{"compound": "C in-diffusion saddle point for the Al termination of NiAl(100)", "system": "carbon coverage 1.5 nm⁻², connecting the most favorable sites on the surface and at most 2.15 Å beneath it", "method": "rev-vdW-DF2", "remark": "the saddle leads to a state with a displaced host atom", "maximum relaxation distance of any host atom [Å]": 1.42, "host-lattice strain energy [eV]": 1.18}
{"compound": "the transition state for diffusion of Cl into the Co/Si-terminated CoSi2(110) surface", "system": "1.2 Cl atoms/nm², between its most stable site on the surface and that up to 2.15 Å deep", "method": "rev-vdW-DF2", "remark": "the saddle leads to a state with a displaced host atom", "maximum relaxation distance of any host atom [Å]": 0.81, "host-lattice strain energy [eV]": 3.69}
{"compound": "subsurface interstitial N under the Co/Si-terminated CoSi(100) surface", "system": "the most weakly bound atom of an adsorbed layer of 10.3 N atoms/nm² (8 per cell), with the others left on the surface, most stable site 2.15 to 4.3 Å deep", "method": "rev-vdW-DF2", "remark": "a whole plane shifted sideways, so it may depend on the slab's size; metastable, as a structure with a displaced host atom lies over 1 eV lower", "largest N-induced displacement of a host atom (all N atoms in the cell combined) [Å]": 1.58, "E_strain of the host lattice (whole cell, due to all N atoms) [eV]": 7.36}
{"compound": "subsurface fluorine occupying an interstitial position in Ru(10-10)", "system": "1.4 × 10¹⁴ F atoms/cm², most stable position in the 2.15–4.3 Å depth range", "method": "rev-vdW-DF2", "maximum relaxation distance of any host atom [Å]": 0.60, "host-lattice strain energy [eV]": 2.77}
{"compound": "subsurface nitrogen occupying an interstitial position in Pt(111)", "system": "weakest-bound of 5 N_ads per cell (10.6 nm⁻²) taken to its lowest-energy N_sub site ≤ 2.15 Å deep, the rest remaining N_ads", "method": "rev-vdW-DF2", "largest N-induced displacement of a host atom (all N atoms in the cell combined) [Å]": 0.77, "E_strain of the host lattice (whole cell, due to all N atoms) [eV]": 2.12}
{"compound": "N in-diffusion saddle point for the Si termination of IrSi(011)", "system": "axes b < a < c, the most weakly bound atom of an adsorbed layer of 5.1 N atoms/nm² (4 per cell), with the others left on the surface, between its most stable site on the surface and that up to 2.15 Å deep", "method": "rev-vdW-DF2", "remark": "the layer reconstructs the surface, and other reconstructions may be lower; a whole plane shifted sideways, so it may depend on the slab's size; the saddle leads to a state with another adatom moved", "largest N-induced displacement of a host atom (all N atoms in the cell combined) [Å]": 1.38, "E_strain of the host lattice (whole cell, due to all N atoms) [eV]": 5.40}
{"compound": "atomic N on the Ni/Si-terminated NiSi(010) surface", "system": "axes b < a < c, the most weakly bound atom of an adsorbed layer of 10.4 N atoms/nm² (6 per cell), with the others left on the surface, most stable site", "method": "rev-vdW-DF2", "largest N-induced displacement of a host atom (all N atoms in the cell combined) [Å]": 0.82, "E_strain of the host lattice (whole cell, due to all N atoms) [eV]": 3.78}
{"compound": "subsurface hydrogen occupying an interstitial position in Cu(100)", "system": "weakest-bound of 6 H_ads per cell (10.2 nm⁻²) taken to its lowest-energy site with depth between 2.15 and 4.3 Å, the rest remaining H_ads", "method": "rev-vdW-DF2", "remark": "metastable, as a structure with another adatom moved lies lower", "largest H-induced displacement of a host atom (all H atoms in the cell combined) [Å]": 0.17, "E_strain of the host lattice (whole cell, due to all H atoms) [eV]": 0.24}
{"compound": "subsurface interstitial N under the Si/Ti-terminated Ti5Si3(0001) surface", "system": "the most weakly bound atom of an adsorbed layer of 10.4 N atoms/nm² (5 per cell), with the others left on the surface, most stable site up to 2.15 Å deep", "method": "rev-vdW-DF2", "remark": "metastable, as a structure with one of the layer's atoms under the surface lies lower", "largest N-induced displacement of a host atom (all N atoms in the cell combined) [Å]": 0.94, "E_strain of the host lattice (whole cell, due to all N atoms) [eV]": 2.06}
{"compound": "subsurface Cl interstitial at the Si-terminated NbSi2(10-12) surface", "system": "1.0 × 10¹⁴ Cl atoms/cm², most stable position in the 2.15–4.3 Å depth range", "method": "rev-vdW-DF2", "remark": "metastable, as a structure with a displaced host atom lies over 1 eV lower", "maximum relaxation distance of any host atom [Å]": 0.87, "host-lattice strain energy [eV]": 3.94}
{"compound": "N in-diffusion saddle point for the Al termination of Al3Ti(110)", "system": "5.7 atoms of N per nm² adsorbed (4 per cell), weakest-bound atom between its most favourable site at most 2.15 Å below the surface and its most favourable site 2.15–5 Å below, the others remaining on the surface", "method": "rev-vdW-DF2", "largest N-induced displacement of a host atom (all N atoms in the cell combined) [Å]": 0.86, "E_strain of the host lattice (whole cell, due to all N atoms) [eV]": 2.46}
{"compound": "atomic hydrogen incorporated interstitially just below the Al-terminated (001) facet of θ-CuAl2", "system": "1.4 × 10¹⁴ H atoms/cm², most stable position in the 2.15–5 Å depth range", "method": "rev-vdW-DF2", "maximum relaxation distance of any host atom [Å]": 0.25, "host-lattice strain energy [eV]": 0.26}
{"compound": "TS for O hopping inward at the stepped Ir(211) face", "system": "15.1 atoms of O per nm² adsorbed (11 per cell), weakest-bound atom between its most favourable site at most 2.15 Å below the surface and its most favourable site 2.15–4.3 Å below, the others remaining on the surface", "method": "rev-vdW-DF2", "largest O-induced displacement of a host atom (all O atoms in the cell combined) [Å]": 1.08, "E_strain of the host lattice (whole cell, due to all O atoms) [eV]": 6.47}
{"compound": "H occupying interstitial sites beneath the TiN(100) surface", "system": "H areal density 1.4 nm⁻², energetically preferred site in the top 2.15 Å of the solid", "method": "rev-vdW-DF2", "maximum relaxation distance of any host atom [Å]": 0.26, "host-lattice strain energy [eV]": 0.79}
{"compound": "interstitial phosphorus just below the Al/Ru-terminated (110) surface of RuAl", "system": "1.3 × 10¹⁴ P atoms/cm², most stable position in the 2.15–4.3 Å depth range", "method": "rev-vdW-DF2", "remark": "a host atom moved far off its site; metastable, as a structure with a displaced host atom lies lower", "maximum relaxation distance of any host atom [Å]": 1.31, "host-lattice strain energy [eV]": 3.27}
{"compound": "transition state for diffusion of F into the Mo/Si-terminated tetragonal MoSi2(110) surface", "system": "1.9 F nm⁻², linking the most stable surface site with the most stable site at a depth of 2.15–4.3 Å", "method": "rev-vdW-DF2", "remark": "the saddle leads to a state with a displaced host atom", "maximum relaxation distance of any host atom [Å]": 1.13, "host-lattice strain energy [eV]": 2.60}